First-principles data

formula, symmetry, theory, interband contribution to ε2 at 0.5 eV, interband contribution to ε2 at 0.75 eV, interband contribution to ε2 at 1 eV, interband contribution to ε2 at 1.25 eV, interband contribution to ε2 at 1.5 eV, interband contribution to ε2 at 2 eV
Sr5Mg4Al, P4/mmm, r²SCAN, 59, 21, 14, 13, 11, 13